Computed values

| Compound | Case | Theory | Remark | Initial-state chemical shift of the O 1s binding energy from its mean in the defect-free film [eV] | Initial-state oxygen 1s core-electron binding energy minus that of the same atom without the defect [eV] |
|---|---|---|---|---|---|
| amorphous In-Ga-O with In:Ga = 2:1 | O atom (bonded to 1 In and 2 Ga; 3.97 Å from the defect) at interstitial H (charge -1; as a hydroxyl; nearest metals In at 2.4 Å, In at 2.5 Å, In at 2.5 Å, In at 2.6 Å and Ga at 3.0 Å) | DFT (r2SCAN) | not checked against measurements; a learned potential made the glass; metals trap two of the electrons, and in HSE06 such forms are almost never as stable as charge +1; includes a lasting rearrangement of the glass; without the cell's charged background, about 0.2 eV higher per unit of positive charge; with the core hole its sign may differ | 0.21 | 0.01 |
| amorphous indium gallium zinc oxide with an atomic ratio of In:Ga:Zn = 3:2:1 | O atom (bonded to 1 In, 1 Ga and 1 Zn; 3.41 Å from the defect) at interstitial H (charge -1; as a hydroxyl; nearest metals Ga at 2.3 Å, Zn at 2.6 Å, In at 2.7 Å, Ga at 2.7 Å and Ga at 3.0 Å) | DFT (r2SCAN) | not checked against measurements; a learned potential made the glass; it may ionize in a larger cell; metals trap two of the electrons, and in HSE06 such forms are almost never as stable as charge +1; without the cell's charged background, about 0.2 eV higher per unit of positive charge; with the core hole its sign may differ | -0.24 | -0.64 |